{"compound": "one added water molecule (whole or as two hydroxyls) in amorphous InGaZnO4 (cooled at 3 K/ps)", "system": "at a site beside a void where it rests at charge 0 as two hydroxyls, with O bonded to In at 2.20 Å, In at 2.29 Å, In at 2.44 Å, and O bonded to Ga at 1.91 Å, Zn at 1.98 Å", "method": "DD-PBE0", "remark": "a learned potential made the glass; not checked against measurements, and a related check on crystals missed; one site in one model", "ΔE(molecule → 2 OH) [eV]": -0.52}